Calculated properties

gas-phase reaction AuCl(C2H4) → AuCl + C2H4; PBE0-D3(BJ) (remark: this method missed its lab check); DH_298 (bond dissociation enthalpy): 204.2 kJ/mol; molar reaction entropy Δ_rS_m at 298 K and 1 bar: 148 J/(mol K)
amorphous InGaZnO4 (cooled at 3 K/ps), Zn atom (bonded to 4 O; to 5 O without the defect; 2.30 Å from the defect) at an O vacancy holding one H (charge +1; as H on metal; the missing O was bonded to 1 In, 1 Ga and 2 Zn; nearest metals Zn at 1.8 Å, In at 2.2 Å, Zn at 2.3 Å, Zn at 3.0 Å and Ga at 3.1 Å); LAK on r²SCAN geometries (remark: such values missed their lab check; a learned potential made the glass); QCC C_Q for Zn-67: 20.3 MHz
gas-phase reaction Si3H8 + NH3 → SiH2(SiH3)(NH2) + SiH4; transition-state theory on ωB97M(2)//PBE0-D3(BJ) (remark: not checked against measurements; the barrier from the reactants' complex may be much higher); log10 k_eff (s⁻¹) per molecule at 100 Pa co-reactant pressure and 200 °C: -14.8; log10 k_eff (s⁻¹) per molecule at 100 Pa co-reactant pressure and 300 °C: -11.7; log10 k_eff (s⁻¹) per molecule at 100 Pa co-reactant pressure and 400 °C: -9.5
O-vacancy defect near the interface of an amorphous Al₂O₃ film on amorphous InGaZnO₄, 2.0 Å into the amorphous Al2O3 from interface 2, total charge 0, reaction: the O vacancy + H2 → 2 H on its cations; DFT (r2SCAN) (remark: one path at one site in one model; may include a change elsewhere in the stack; not checked against measurements); final-state energy, E_FS, with the bare neutral site and H₂ in the gas phase as the energy zero: -0.37 eV
Mo_S + V_S pair on opposite faces of a free-standing 2H-MoS₂ monolayer; hybrid DFT (HSE06) (remark: such values missed their lab check); charge-state transition level (+1/0) referenced to the VBM: 0.52 eV; charge-state transition level (+1/0) under the CBM: 1.71 eV; vacuum-aligned ε(+1/0): -5.86 eV; charge-state transition level (0/-1) referenced to the VBM: 1.84 eV; charge-state transition level (0/-1) under the CBM: 0.38 eV; vacuum-aligned ε(0/-1): -4.53 eV
T-phase (P42/nmc) ZrO₂ (112) film with 4 layers of metal ions and vacuum on both sides, indices defined for lattice constants 3.6, 3.6, 5.2 Å, nothing adsorbed; one-shot HSE06 on r²SCAN+rVV10 orbitals and geometries (remark: not checked against measurements; the film left that phase as it relaxed, and what it became depends on the search); surface excess energy per unit area relative to the parent crystal, averaged over both sides: 1.296 J/m2; relative energy ΔE referenced to monoclinic P21/c bulk: 844.5 meV per cation
isolated system of one neutral neon atom and one neutral barium atom, lowest electronic state identified; scalar-relativistic r²SCAN; HOMO energy at 2 Å: -3.03 eV; HOMO energy at 2.2 Å: -3.03 eV; HOMO energy at 2.4 Å: -3.05 eV; HOMO energy at 2.6 Å: -3.07 eV; HOMO energy at 2.8 Å: -3.10 eV; HOMO energy at 3 Å: -3.13 eV
alpha-phase Al₂O₃ with a clean exposed (0001) plane, ordered monolayer of the phosphonic acid C12H27O3P (R-PO(OH)2 → RPO3H* + H*, R = dodecyl, H* on a surface anion); optB88-vdW on rev-vdW-DF2 geometries (remark: this kind of calculation missed its lab check; at one density or more, protons moved, so the layer isn't quite the equation's product; at one density or more, includes a rearrangement of the surface); most favourable monolayer density in terms of energy per molecule (of 2.56, 3.41 and 5.11): 2.56 molecules/nm²